At the r2SCAN level, Cr2B9P13(11-22) (space group P3m1) (nonmagnetic calculation) (remark: may be polar) shows a surface energy σ of 2.0 J/m^2.